{"compound": "BiIn2Al2AsSb2", "space_group": "Fmm2", "method": "PBEsol", "formation energy [eV/atom]": -0.09}
{"compound": "NiCoBaAs2", "space_group": "I-4m2", "method": "HSE06", "remark": "doubtful: it relaxed to a cell whose proportions differ from the given one's by over 8%", "formation energy [eV/atom]": -0.70}
{"compound": "Cd3Pt2Sr", "space_group": "P6/mmm", "method": "r2SCAN", "volume [Å³/atom]": 22.0}
{"compound": "In4PAs2Sb", "space_group": "I-4", "method": "rSCAN", "remark": "doubtful: it includes the strain energy of another functional's geometry", "formation energy [eV/atom]": -0.33}
{"compound": "Tl3TeI", "space_group": "C2/m", "method": "LDA", "remark": "doubtful: it includes the strain energy of another functional's geometry", "formation energy [eV/atom]": -0.39}
{"compound": "Sn2Sc6O", "space_group": "P-3m1", "method": "BLYP", "volume [Å³/atom]": 20.7}
{"compound": "TlSiO3", "space_group": "P-31m", "method": "SevenNet-0 (machine-learned potential)", "formation energy [eV/atom]": -1.43}
{"compound": "AgY3", "space_group": "P4/mmm", "method": "optB86b-vdW", "volume [Å³/atom]": 27.6}